{"formula": "cubic Mo3Al", "sg": "Pm-3n", "case": "substrate-free layer, 0.61 nm thick, parallel to the (110) plane, 7-atomic-layer slab, both surfaces Mo-terminated, unrelaxed spacing of 0.87 Å to the subsurface Al layer, T = 300 K, transport along [1-10]", "xc": "DFT-r2SCAN", "remark": "not checked against measurements; magnetic here, unlike the bulk, perhaps spuriously; functionals differ widely on its moments", "Sharvin conductance per unit width with EF shifted by -0.2 eV [G₀/nm]": 2.95, "Sharvin conductance per unit width with EF shifted by -0.1 eV [G₀/nm]": 3.30, "Sharvin conductance per unit width with EF shifted by +0.1 eV [G₀/nm]": 3.95, "Sharvin conductance per unit width with EF shifted by +0.2 eV [G₀/nm]": 4.60}
{"formula": "hexagonal Pd2Si", "sg": "P-62m", "case": "substrate-free layer, 1.68 nm thick, parallel to the (10-10) plane, 21-atomic-layer slab, both surfaces Pd-terminated, unrelaxed spacing of 0.34 Å to the subsurface Si layer, T = 300 K, transport along [0001]", "xc": "PBEsol + non-self-consistent spin-orbit coupling on rescaled r2SCAN geometries", "remark": "not checked against measurements", "Sharvin conductance per unit width with EF shifted by -0.2 eV [G₀/nm]": 8.58, "Sharvin conductance per unit width with EF shifted by -0.1 eV [G₀/nm]": 7.11, "Sharvin conductance per unit width with EF shifted by +0.1 eV [G₀/nm]": 7.22, "Sharvin conductance per unit width with EF shifted by +0.2 eV [G₀/nm]": 7.43}
{"formula": "hexagonal Re", "sg": "P6_3/mmc", "case": "substrate-free layer, 0.42 nm thick, parallel to the (10-11) plane, 4 atomic planes, top and bottom Re-terminated and truncated 0.35 Å above the next plane, [11-2-3] transport at 300 K", "xc": "RPBE on rescaled r2SCAN geometries", "remark": "not checked against measurements", "G_ball/W [G₀/nm]": 4.93, "G_ballistic/A [×10¹⁵ S/m²]": 0.900, "(G_bal/A)/(G_bal/A)_bulk": 0.652, "σ/σ_bulk (same constant τ)": 0.277}
{"formula": "tetragonal CuAl2", "sg": "I4/mcm", "case": "substrate-free layer, 0.57 nm thick, parallel to the (110) plane, atomic layers: 5, termination: Al on both faces, as-cut spacing to next Al layer: 1.35 Å, adsorbate: ordered Cl on top face, coverage: 4.9 atoms/nm², temperature: 300 K, transport direction: [1-1-1]", "xc": "PBEsol on rescaled r2SCAN geometries", "remark": "not checked against measurements", "Sharvin conductance per unit width with EF shifted by +0.2 eV [G₀/nm]": 4.11}
{"formula": "NbAs", "sg": "I41md", "case": "free-standing 2.95 nm thick (001) film, 20 atomic layers, unlike faces with the top one Nb-terminated, with 8.3 H atoms/nm² adsorbed in an ordered layer on the top face, 300 K, current along the more conductive in-plane <100> axis", "xc": "PBEsol + non-self-consistent spin-orbit coupling on rescaled r2SCAN geometries", "remark": "not checked against measurements; functionals differ widely on its moments", "Sharvin conductance per unit width with EF shifted by -0.2 eV [G₀/nm]": 13.5, "Sharvin conductance per unit width with EF shifted by -0.1 eV [G₀/nm]": 12.5, "Sharvin conductance per unit width with EF shifted by +0.1 eV [G₀/nm]": 5.85, "Sharvin conductance per unit width with EF shifted by +0.2 eV [G₀/nm]": 4.83}
{"formula": "cubic IrAl", "sg": "Pm-3m", "case": "substrate-free layer, 0.43 nm thick, parallel to the (111) plane, 5-atomic-layer slab, Al termination on both surfaces, 300 K, current ∥ [1-21]", "xc": "DFT-r2SCAN", "remark": "not checked against measurements", "G_ball/W [G₀/nm]": 3.57, "G_ballistic/A [×10¹⁵ S/m²]": 0.640, "(G_bal/A)/(G_bal/A)_bulk": 2.07, "σ/σ_bulk (same constant τ)": 1.06}
{"formula": "orthorhombic ZrSi2", "sg": "Cmcm", "case": "substrate-free layer, 1.19 nm thick, parallel to the (110) plane, 20 atomic planes thick, silicon outermost on each side, initially 0.37 Å from the silicon plane beneath, conduction along [001] at 300 K", "xc": "RPBE on rescaled r2SCAN geometries", "remark": "not checked against measurements", "Sharvin conductance per unit width with EF shifted by -0.2 eV [G₀/nm]": 4.77, "Sharvin conductance per unit width with EF shifted by -0.1 eV [G₀/nm]": 3.81, "Sharvin conductance per unit width with EF shifted by +0.1 eV [G₀/nm]": 4.37, "Sharvin conductance per unit width with EF shifted by +0.2 eV [G₀/nm]": 4.41}
{"formula": "orthorhombic TiSi2", "sg": "Fddd", "case": "substrate-free layer, 1.24 nm thick, parallel to the (010) plane, a < b < c, 18 atomic layers thick, both surfaces Si-terminated and cut 0.72 Å above the next Ti layer, ordered Cl adlayer of 4.9 atoms/nm² on the top surface, transport along [10-1] at 300 K", "xc": "PBEsol on rescaled r2SCAN geometries", "remark": "not checked against measurements", "Sharvin conductance per unit width with EF shifted by -0.2 eV [G₀/nm]": 6.41, "Sharvin conductance per unit width with EF shifted by -0.1 eV [G₀/nm]": 5.90, "Sharvin conductance per unit width with EF shifted by +0.1 eV [G₀/nm]": 5.24, "Sharvin conductance per unit width with EF shifted by +0.2 eV [G₀/nm]": 5.12}
{"formula": "orthorhombic NiSi", "sg": "Pnma", "case": "substrate-free layer, 3 nm thick, parallel to the (010) plane, slab of 18 atomic layers, ordered N adlayer (3.5 atoms/nm²) on the top surface, 300 K, transport along [001]", "xc": "RPBE on rescaled r2SCAN geometries", "remark": "not checked against measurements", "G_ball/W [G₀/nm]": 13.3, "G_ballistic/A [×10¹⁵ S/m²]": 0.338, "(G_bal/A)/(G_bal/A)_bulk": 0.689, "σ/σ_bulk (same constant τ)": 0.462, "ballistic conductance normalized to the clean-film value in the same crystallographic direction": 0.858}
{"formula": "cubic TaC", "sg": "Fm-3m", "case": "substrate-free layer, 2.97 nm thick, parallel to the (111) plane, 23-atomic-layer slab, Ta termination on both surfaces, 300 K, current ∥ [10-1]", "xc": "DFT-r2SCAN", "remark": "not checked against measurements", "G_ball/W [G₀/nm]": 20.2, "G_ballistic/A [×10¹⁵ S/m²]": 0.528, "(G_bal/A)/(G_bal/A)_bulk": 0.492, "σ/σ_bulk (same constant τ)": 0.298}
{"formula": "orthorhombic Cu3Al", "sg": "Pmmn", "case": "substrate-free layer, 1.26 nm thick, parallel to the (100) plane, a shorter than b, 6 atomic layers, 300 K, current along [010]", "xc": "DFT-r2SCAN", "remark": "not checked against measurements", "G_ball/W [G₀/nm]": 13.9, "G_ballistic/A [×10¹⁵ S/m²]": 0.859, "(G_bal/A)/(G_bal/A)_bulk": 0.912, "σ/σ_bulk (same constant τ)": 0.756}
{"formula": "cubic AuAl2", "sg": "Fm-3m", "case": "substrate-free layer, 0.64 nm thick, parallel to the (110) plane, 3-layer slab at 300 K, current in the [1-10] direction", "xc": "RPBE on rescaled r2SCAN geometries", "remark": "not checked against measurements", "Sharvin conductance per unit width with EF shifted by -0.2 eV [G₀/nm]": 6.12, "Sharvin conductance per unit width with EF shifted by -0.1 eV [G₀/nm]": 6.19, "Sharvin conductance per unit width with EF shifted by +0.1 eV [G₀/nm]": 6.15, "Sharvin conductance per unit width with EF shifted by +0.2 eV [G₀/nm]": 6.48}